First-principles data

formula	space group	system	functional	result	experimental value
Mn₂VTe₅	C2/m	-	r²SCAN+rVV10	density 6.37 g/cm³; energy above competing phases 24 meV/atom; cohesive energy 3.52 eV/atom; states at Fermi level 0.35 per eV per atom	-
Ni3P2	I4/mmm	no spin	r²SCAN+rVV10	density 6.04 g/cm³; cohesive energy 4.84 eV/atom; states at Fermi level 0.624 per eV per atom	-
LaFe2SbO6	Cmc21	-	r2SCAN meta-GGA	density 6.30 g/cm³; energy above competing phases 72 meV/atom; cohesive energy 5.39 eV/atom	-
Sc2BiTe	Pbcm	-	r2SCAN meta-GGA	density 6.62 g/cm³; energy above competing phases -17 meV/atom; cohesive energy 4.26 eV/atom; states at Fermi level 0.50 per eV per atom	-
Y₂PtSe₄	P2₁/c	-	r²SCAN+rVV10	density 6.80 g/cm³; cohesive energy 5.28 eV/atom	-
Sr2Cu(PO4)2	C2/m	-	r²SCAN+U	density 3.85 g/cm³; energy above competing phases -9 meV/atom	-
Mg₃NBr	R3m	-	r2SCAN meta-GGA	density 3.07 g/cm³; energy above competing phases 252 meV/atom; cohesive energy 2.97 eV/atom; states at Fermi level 0.12 per eV per atom	-
V₂MoO₄	Imma	-	r²SCAN+U	density 5.38 g/cm³	-
GdLuY₂RuBr₅	P4₂/nnm	-	r2SCAN meta-GGA	density 5.67 g/cm³; energy above competing phases -2 meV/atom; cohesive energy 4.56 eV/atom	-
TiVNi₄Zn₂Sb₄	P-42m	-	r2SCAN meta-GGA	density 7.73 g/cm³; energy above competing phases 12 meV/atom; cohesive energy 3.78 eV/atom; states at Fermi level 0.47 per eV per atom	-
Mn₂HfSe₄	P2/m	-	r²SCAN+rVV10	density 6.53 g/cm³; energy above competing phases 3 meV/atom; cohesive energy 4.68 eV/atom	-
CoCu2GeAs3	P21/c	-	r²SCAN+rVV10	density 7.39 g/cm³; energy above competing phases 90 meV/atom; cohesive energy 3.87 eV/atom; states at Fermi level 0.25 per eV per atom	-
Ra₅Pb₂Te₄	I4/mmm	-	optB86b-vdW	density 6.99 g/cm³; energy above competing phases 34 meV/atom; states at Fermi level 0.24 per eV per atom	-
NbO(PO₄)	P4/n	-	r2SCAN meta-GGA	density 4.00 g/cm³; energy above competing phases -37 meV/atom; cohesive energy 6.12 eV/atom	-
Zn₃In₂O₄	P-3m1	-	r2SCAN meta-GGA	density 6.29 g/cm³; energy above competing phases 17 meV/atom; cohesive energy 3.70 eV/atom; states at Fermi level 0.10 per eV per atom	-
Zn2Fe2Tc2O9	P-3c1	-	r2SCAN meta-GGA	density 6.15 g/cm³; energy above competing phases 39 meV/atom; cohesive energy 4.98 eV/atom	-
OsO₂	P4₂/mnm	-	r2SCAN meta-GGA	density 11.59 g/cm³; cohesive energy 5.65 eV/atom; states at Fermi level 0.352 per eV per atom	density = 11.4 g/cm³ (rutile), cohesive energy = 5.47 eV per atom (heats of formation)
MgSc₂S₄	P2/m	-	r2SCAN meta-GGA	density 2.84 g/cm³; cohesive energy 5.10 eV/atom	-
MnGa₂Si₃	Pmm2	-	r2SCAN meta-GGA	density 4.36 g/cm³; energy above competing phases 64 meV/atom; cohesive energy 3.87 eV/atom; states at Fermi level 0.22 per eV per atom	-
Co₃SnSi	P4/nmm	-	r2SCAN meta-GGA	density 7.51 g/cm³; energy above competing phases 52 meV/atom; cohesive energy 4.56 eV/atom; states at Fermi level 0.49 per eV per atom	-
LaCo₂As₃	Pbcm	-	r²SCAN+rVV10	density 7.71 g/cm³; energy above competing phases 118 meV/atom; cohesive energy 4.55 eV/atom; states at Fermi level 0.47 per eV per atom	-
TlFeTe₂	I-42d	-	r²SCAN+rVV10	density 6.64 g/cm³; energy above competing phases 92 meV/atom; cohesive energy 3.18 eV/atom	-
TcO₂	P4₂/mnm	-	r2SCAN meta-GGA	density 6.50 g/cm³; energy above competing phases -235 meV/atom; cohesive energy 5.64 eV/atom	TcO2 (P21/c): density = 6.9 g/cm³
ZrCo₃	R-3m	-	r2SCAN meta-GGA	density 8.33 g/cm³; energy above competing phases 49 meV/atom; cohesive energy 5.13 eV/atom; states at Fermi level 1.05 per eV per atom	-
AlTi₂N₃	R3m	-	r2SCAN meta-GGA	density 4.64 g/cm³; energy above competing phases 69 meV/atom; cohesive energy 6.32 eV/atom; states at Fermi level 0.26 per eV per atom	-
Ga₅Si	P-1	-	r2SCAN meta-GGA	density 5.37 g/cm³; energy above competing phases 32 meV/atom; cohesive energy 3.11 eV/atom; states at Fermi level 0.13 per eV per atom	-
SmGdCrNiSi₄	Pmmn	-	r2SCAN meta-GGA	density 6.34 g/cm³; energy above competing phases 37 meV/atom; states at Fermi level 0.33 per eV per atom	-
Ba₂SnO₃	P2₁/c	-	r2SCAN meta-GGA	density 5.89 g/cm³; energy above competing phases -1 meV/atom; cohesive energy 5.09 eV/atom	-
AgCuSb₂Te₂S₂	Cmc2₁	-	vdW-DF3-opt2	density 6.05 g/cm³; energy above competing phases 57 meV/atom	-
Mg2ZrO4	P4122	-	r²SCAN+U	density 4.05 g/cm³	-
KGeSe₃	Cc	-	r2SCAN meta-GGA	density 3.71 g/cm³; cohesive energy 3.16 eV/atom	-
NaMg2	Fd-3m	-	r2SCAN meta-GGA	density 1.43 g/cm³; cohesive energy 1.41 eV/atom; states at Fermi level 0.411 per eV per atom	-